DFT results

MnCo2Pb (No. 225) by PET-OMat-S (machine-learned potential) -> lowest optical phonon at the zone centre (negative if imaginary) 171.3 cm⁻¹